Within r²SCAN, AlN (space group F-43m) (in shear on (111) along [1-10], other stresses relaxed) is found to have a strain along the plane normal under 35% shear of -2.4 %.